Computed values

| Crystal | Case | Functional | Hirshfeld charge on the Al atom [e] | Hirshfeld charge on each formato ligand [e] |
|---|---|---|---|---|
| gaseous Al(O2CH)2⁺ | singlet, cation of: bis(formato)aluminium | ωB97X-D3(BJ) | 0.90 | 0.05 |